Calculated properties

Formula  Space group  System  Functional  Result
brannerite-type cadmium metavanadate  -  -  GW (G0W0@PBEsol)  calculated minimum direct band gap 3.832 eV
intermetallic TaCoCu4  F-43m  -  MACE-MPA-0 (machine-learned potential)  Hill shear modulus 79.45 GPa; polycrystalline Young's modulus (Hill) 209.7 GPa; C11 309.9 GPa; C12 136.1 GPa; C44 74.85 GPa; isotropic Poisson ratio (VRH) 0.320
AgCu3  C2/m  -1.2% biaxial strain in the (001) plane  DFT-LDA  density of states N(E) averaged over approximately E_F ± 0.2 eV 0.283 states/eV per atom; average electron speed at the Fermi level 10.42 10⁵ m/s; strain energy per atom 1.249 meV per atom; direction-averaged in-plane stress σ_ip (positive for tension) -1.583 GPa
hafnium silver fluoride (HfAgF6)  P4/mmm  P4/mmm ordering, 67% unlike pairs  GGA-PBEsol  configurational energy (Fm-3m ordering taken as zero) -25.54 meV per atom